First-principles data

Compound & Case & Functional & Remark & Result \\
\hline
thermal ALD of Ru on Ru(10-15) from Ru(acac)2(CO)2, then B2H6 & doses: 10 Pa for 2 s then 100 Pa for 10 s, with 5 s purges, acac: acetylacetonate & a mean-field microkinetic model on r2SCAN+rVV10//rev-vdW-DF2 (worse than guessing on published processes) & this model missed its lab check; every site acts as a step edge in the model; the precursor already loosens a ligand as it lands; the model has no sink for the precursor's carbon, so any that stays limits growth; saturation is unsure, as dense layers rebuild the surface; no growth of Ru, with solid B6O favoured; that may be false, as this functional puts deposition too far uphill & net Ru growth per cycle at 100 °C 0.00 atoms/nm² \\
thermal ALD of RuSi on Ru/Si-terminated CsCl-type RuSi(110) from Ru(EtCp)2, then SiH4, then H2 & doses: 10 Pa for 2 s then 100 Pa for 10 s then 100 Pa for 10 s, with 5 s purges & a mean-field microkinetic model on rev-vdW-DF2 (worse than guessing on published processes) & this model missed its lab check; growth from the precursor alone may be false; the model has no sink for the precursor's carbon, so any that stays limits growth; no growth of RuSi, with solid SiC favoured; that may be false, as this functional puts deposition too far uphill & net Ru growth per cycle at 100 °C 0.00 atoms/nm²; net Si growth per cycle at 100 °C 0.00 atoms/nm²; net Ru growth per cycle at 200 °C 0.00 atoms/nm²; net Si growth per cycle at 200 °C 0.00 atoms/nm²; net Ru growth per cycle at 300 °C 0.00 atoms/nm²; net Si growth per cycle at 300 °C 0.0065 atoms/nm² \\